| crystal | symmetry | experiment | functional | remark | Pugh's ductility index (B/G) | vl [km s⁻¹] | transverse elastic wave velocity vt [km s⁻¹] | mean acoustic wave velocity [km s⁻¹] | TD [K] | theoretical minimum κL [W/(m K)] |
|---|---|---|---|---|---|---|---|---|---|---|
| 51R-carborundum | R3m, no. 160 | SiC (3C, F-43m): Debye temperature 1200 K (300 K); SiC (phase not stated): longitudinal speed of sound 11.73 km/s (ultrasonic), transverse speed of sound 7.54 km/s (ceramic, armour-grade tile, density 3.152 g/cm3, ultrasonic) | r2SCAN | - | 1.13 | 12.4 | 7.93 | 8.71 | 1191 | 3.3 |
| tetragonal Bi4Ti4Hf | I4/m, no. 87 | - | r2SCAN | metallic, and in good metals electrons carry most of the heat | 2.01 | 3.14 | 1.72 | 1.92 | 197 | 0.44 |
| tetragonal LaGeSi | I-4m2, no. 119 | - | r2SCAN | metallic, and in good metals electrons carry most of the heat | 4.36 | 4.05 | 1.70 | 1.92 | 201 | 0.51 |
| monoclinic RuMgCa2O6 | P2_1/c, no. 14 | - | r2SCAN | - | 1.99 | 7.49 | 4.11 | 4.58 | 607 | 1.7 |